With r2SCAN+rVV10, we obtain for acetylacetone (enol) adsorbed on 4H-SiC(0001), with one OH on each top Si atom (associative (non-dissociative) adsorption at 1.02 nm⁻²) (remark: an idealized termination) a shortest donor-H-to-acceptor distance in O-H···O hydrogen bonds from the surface of 2.02 Å.
With scalar-relativistic MP2, we obtain for a neutral Li atom interacting with a neutral Kr atom in vacuum (pair energy minus the sum of the isolated-atom energies, lowest state found) (remark: not checked against measurements) an interaction energy at a separation of 2.4 Å of 0.277 eV, an interaction energy at a separation of 2.6 Å of 0.191 eV, an interaction energy at a separation of 2.8 Å of 0.142 eV, an interaction energy at a separation of 3 Å of 0.107 eV and an interaction energy at a separation of 3.25 Å of 0.074 eV.
Calculations on V_O + 2 F near the a-SiO2/a-InGaZnO4 interface (a-InGaZnO4 side of interface 1, d = 6.4 Å) with HISS (remark: one site in one model; not checked against measurements) yield a binding energy of 2 F relative to free atoms (positive = bound), in charge state 0 before and after of 9.82 eV and a binding energy of 2 F relative to free atoms (positive = bound), with the Fermi level at the conduction band minimum of amorphous InGaZnO4 of 9.82 eV.
With DFT (r2SCAN), we obtain for an O atom (bonded to 2 In and 2 Zn; to 2 In and 1 Zn without the defect; 3.61 Å from the defect) at interstitial H (charge -1; as H on metal; nearest metals Zn at 1.8 Å, In at 1.9 Å, Zn at 2.4 Å, In at 3.3 Å and Zn at 3.4 Å) in a-In–Ga–Zn–O with cation ratio In:Ga:Zn = 2:1:2 (remark: such values missed their lab check; a learned potential made the glass; usually not the lowest form at this charge; the sign means little, as η is near 1) a ¹⁷O NMR quadrupolar coupling parameter C_Q of 2.36 MHz and an EFG tensor asymmetry of 0.99.
With ωB97M-V//r2SCAN+rVV10, we obtain for MoO2Cl2 adsorbed on a full inhibitor layer of HCOOH (bound by HCOOH + OH* → CHO2* + H2O; 4.5 per nm²), less one molecule per cell, on amorphous Al2O3 with 7.2 OH per nm² (1.11 nm² cell) (remark: not checked against measurements; one patch of a glass that a learned potential made; the slab has a lower form) an adsorption energy for molecular (undissociated) adsorption, negative if favorable of -0.88 eV.
With r2SCAN+rVV10, we obtain for the Ruddlesden-Popper form of Sr3Ti2O7 (fully relaxed, space group I4/mmm, axes of the ideal Ruddlesden-Popper cell with a ≤ b) (remark: this method missed its lab check) an a-axis soft-mode frequency of 102 1/cm, a soft TO mode frequency for E ∥ b of 102 1/cm, a frequency of the c-polarised soft phonon of 199 1/cm, a soft-mode fraction of the ionic dielectric constant along a of 0.14, a soft-mode share of the b-axis lattice permittivity of 0.14 and a soft-mode fraction of the ionic dielectric constant along c of 0.31.
Calculations on rock salt AlN with Mg on 25% of the cation sites and Si on 25% of the cation sites (stress-free, one quasi-random Al24Mg12Si12N48 cell) with DFT (LDA) (remark: not checked against measurements) yield a unit-cell edge length a of 4.031 Å.
Calculations on an O atom (bonded to 2 In and 1 Ga; 2.92 Å from the defect) at an O vacancy holding one H (charge +1; as H on metal; the missing O was bonded to 2 In, 1 Ga and 1 Zn; nearest metals Zn at 1.8 Å, In at 2.0 Å, In at 2.1 Å, Ga at 2.8 Å and Ga at 3.5 Å) in amorphous In-Ga-Zn oxide (In:Ga:Zn = 3:1:2) with LAK on r2SCAN geometries (remark: such values missed their lab check; a learned potential made the glass) yield a ¹⁷O NMR quadrupolar coupling parameter C_Q of 4.28 MHz.
Calculations on the etch step COF2(g) → COF (on 1 O and 1 Ti) + F (on 1 Ti) (COF2 breaking its C-F bond) on bare anatase TiO2(101) (1.16 nm² cell) with r2SCAN+rVV10 (remark: the saddle covers only a later part of the step) yield a change in outward dipole moment per cell from the initial surface to the transition state of -0.29 e Å.
Calculations on polar orthorhombic (Pca21) ZrO2 with Ti on 12.5% of the cation sites ((111) film at 0% biaxial strain, one quasi-random Zr28Ti4O64 cell, single domain, axis 1 the long one and 3 along the polarization as counted from fluorite) with DFT (r2SCAN) (remark: not checked against measurements) yield an elastic stiffness C11 of 209 GPa, an elastic stiffness C22 of 352 GPa, an elastic stiffness C33 of 355 GPa, an elastic stiffness C23 of 104 GPa, an elastic stiffness C13 of 41 GPa and an elastic stiffness C12 of 69 GPa.
Calculations on a silicon dangling bond with two O back-bonds and one Si back-bond near the SiO2/Si(110) interface (1.4 Å into the amorphous SiO2 from interface 1, total charge 0, reaction: Si-H + H2O → Si-OH + H2) with HISS (remark: one path at one site in one model; the products have a lower arrangement; not checked against measurements) yield an E_a,rev of 1.98 eV and a ΔE = E_final − E_initial of -0.10 eV.
With RPBE + dilute-defect thermodynamics, we obtain for AuAl [P21/m] (0.2 at% Au above stoichiometry, axes chosen so that β = 92°) (remark: the same calculation in r2SCAN missed its lab check on diffusion in compounds; a lower path may exist) an effective activation energy at 300 °C of diffusion by the Au vacancy, formation plus migration (across (100)) of 2.29 eV, an effective activation energy at 300 °C of diffusion by the Al antisite-vacancy pair, formation plus migration (across (100)) of 3.97 eV, an effective activation energy at 300 °C of diffusion by the Au antisite-vacancy pair, formation plus migration (across (100)) of 0.83 eV, an effective activation energy at 300 °C of diffusion by the divacancy, formation plus migration (across (100)) of 1.95 eV and an effective activation energy at 300 °C of diffusion by the Al interstitial, formation plus migration (across (100)) of 2.69 eV.